Simulation summary

We ran PBEsol ΔSCF on r2SCAN+rVV10 geometries on a surface Ta atom (bonded to 10 Ta, and to 2 F of the adsorbate; 0.3 Å above the adsorbate-free surface's top heavy atom; one of 2 alike) beside reacted MoF6 (split into F4Mo (on Ta) and 2 × F (on Ta)) on Ta(110) (clean surface) (coverage 0.81 × 10¹⁴ cm⁻²) (remark: its lab check passed, but had no case like this; other products may be lower) and found that its Ta 4f7/2 core-level binding energy relative to E_F (calibrated against one experimental peak) is 22.71 eV and its Ta 4f7/2 BE shift from the substrate signal is 1.15 eV.